Simulation summary

the gas-phase EI fragmentation CHClI + e⁻ → [CHCl]⁺ + I + 2e⁻ was studied in r2SCAN-D4//ωB97X-D3(BJ) (remark: not checked against measurements), where its thermodynamic threshold energy at 0 K equals 11.60 eV. the polar dissociation of an isolated CClBrI molecule to CClBr⁺ and I⁻ by electron impact was studied in B2GP-PLYP-D3(BJ)//ωB97X-D3(BJ) (remark: not checked against measurements), where its thermodynamic threshold energy at 0 K equals 7.67 eV. the gas-phase dissociative ionization e⁻ + SiH3 → SiH2⁺ + H + 2 e⁻ was studied in B2GP-PLYP-D3(BJ)//ωB97X-D3(BJ) (remark: not checked against measurements), where its thermodynamic threshold energy at 0 K equals 11.85 eV. Within r2SCAN-D4//ωB97X-D3(BJ), the gas-phase dissociative ionization e⁻ + SnO(OH) → SnO + OH⁺ + 2 e⁻ (remark: not checked against measurements) is found to have a thermodynamic threshold energy at 0 K of 14.99 eV. Within PBE0-D3(BJ)//ωB97X-D3(BJ), the gas-phase EI fragmentation SnHI₂ + e⁻ → [SnI₂]⁺ (rearrangement ion) + H + 2e⁻ (remark: not checked against measurements) is found to have a thermodynamic threshold energy at 0 K of 9.82 eV. the gas-phase dissociative ionization e⁻ + NiCp2 → NiCp + Cp⁺ + 2 e⁻ was studied in r2SCAN-D4//ωB97X-D3(BJ) (remark: not checked against measurements), where its thermodynamic threshold energy at 0 K equals 12.00 eV. Within r2SCAN-D4//ωB97X-D3(BJ), the gas-phase dissociative electron attachment e⁻ + SeEtF → SeF⁻ + C2H5 (remark: not checked against measurements) is found to have a thermodynamic threshold energy at 0 K of 0.35 eV. Within PBE0-D3(BJ)//ωB97X-D3(BJ), the gas-phase dissociative ionization e⁻ + InMe2(NHMe) → InMe(NHMe)⁺ + CH3 + 2 e⁻ (remark: not checked against measurements) is found to have a thermodynamic threshold energy at 0 K of 8.76 eV. the gas-phase dissociative electron attachment e⁻ + EtNH2 → NHEt + H⁻ (parent molecule: ethylamine) was studied in ωB97M-V//ωB97X-D3(BJ) (remark: not checked against measurements), where its thermodynamic threshold energy at 0 K equals 3.42 eV. the gas-phase dissociative ionization e⁻ + SiH(NsBu2) → SiH + NsBu2⁺ (rearranged) + 2 e⁻ was studied in PBE0-D3(BJ)//ωB97X-D3(BJ) (remark: not checked against measurements), where its thermodynamic threshold energy at 0 K equals 8.39 eV. the gas-phase dissociative electron attachment e⁻ + IrCl(OH) → Ir(OH)⁻ + Cl was studied in ωB97M-V//ωB97X-D3(BJ) (remark: not checked against measurements; a ground state's spin is unsure), where its thermodynamic threshold energy at 0 K equals 2.86 eV. Within r2SCAN-D4//ωB97X-D3(BJ), the gas-phase dissociative electron attachment e⁻ + MoCpH(CO) → MoCp(CO)⁻ + H (remark: not checked against measurements; a ground state's spin is unsure) is found to have a thermodynamic threshold energy at 0 K of 1.78 eV. Within PBE0-D3(BJ)//ωB97X-D3(BJ), dissociative electron ionisation of an isolated AsCl₂ molecule giving neutral AsCl, Cl⁺ and 2 outgoing electrons (remark: not checked against measurements) is found to have a thermodynamic threshold energy at 0 K of 16.18 eV. Within B2GP-PLYP-D3(BJ)//ωB97X-D3(BJ), the gas-phase EI fragmentation CFI + e⁻ → [CF]⁺ + I + 2e⁻ (remark: this method's mean absolute error is over its lab check's limit) is found to have a thermodynamic threshold energy at 0 K of 11.07 eV. the gas-phase dissociative electron attachment e⁻ + TeOF4 → TeOF3⁻ + F was studied in PBE0-D3(BJ)//ωB97X-D3(BJ) (remark: not checked against measurements), where its thermodynamic threshold energy at 0 K equals -1.62 eV. the gas-phase dissociative electron attachment e⁻ + Ni(CO)3(NCMe) → Ni(CO)3⁻ + MeCN (NCMe: acetonitrile) was studied in ωB97M-V//ωB97X-D3(BJ) (remark: not checked against measurements; the double hybrid and the other functionals disagree), where its thermodynamic threshold energy at 0 K equals -0.38 eV. Within ωB97M-V//ωB97X-D3(BJ), the gas-phase dissociative electron attachment e⁻ + LaCl2(NEtMe) → LaCl(NEtMe)⁻ + Cl (remark: not checked against measurements) is found to have a thermodynamic threshold energy at 0 K of 4.60 eV. the gas-phase dissociative electron attachment e⁻ + SiHFBrI → SiFBrI + H⁻ was studied in r2SCAN-D4//ωB97X-D3(BJ) (remark: not checked against measurements), where its thermodynamic threshold energy at 0 K equals 2.91 eV. the gas-phase electron-impact dissociative ionization e + C₂F₅ → CF₃⁺ + CF₂ + 2e (parent molecule: pentafluoroethyl radical) was studied in CCSD(T)//ωB97X-D3(BJ) (remark: not checked against measurements), where its thermodynamic threshold energy at 0 K equals 11.41 eV. the electron-induced heterolysis In(OH)₂ → In(OH)⁺ + OH⁻ in the gas phase was studied in ωB97M-V//ωB97X-D3(BJ) (remark: not checked against measurements), where its thermodynamic threshold energy at 0 K equals 9.11 eV. the gas-phase ion-pair formation e⁻ + CoCl(CO)3 → Co(CO)3⁺ + Cl⁻ + e⁻ was studied in PBE0-D3(BJ)//ωB97X-D3(BJ) (remark: not checked against measurements; a ground state's spin is unsure), where its thermodynamic threshold energy at 0 K equals 7.16 eV. Within ωB97M-V//ωB97X-D3(BJ), the gas-phase dissociative ionization e⁻ + SiH(NsBu2) → Si(NsBu2)⁺ + H + 2 e⁻ (remark: not checked against measurements) is found to have a thermodynamic threshold energy at 0 K of 8.88 eV. the gas-phase EI fragmentation IrOI₂ + e⁻ → [IrOI]⁺ + I + 2e⁻ was studied in B2GP-PLYP-D3(BJ)//ωB97X-D3(BJ) (remark: not checked against measurements; includes a large, rough spin-orbit shift; a ground state's spin is unsure), where its thermodynamic threshold energy at 0 K equals 11.81 eV. Within CCSD(T)//ωB97X-D3(BJ), the gas-phase dissociative electron attachment e⁻ + dmae → (CH3)2NCH2CH2⁻ + O (parent molecule: 2-dimethylaminoethoxyl radical) (remark: not checked against measurements) is found to have a thermodynamic threshold energy at 0 K of 3.65 eV.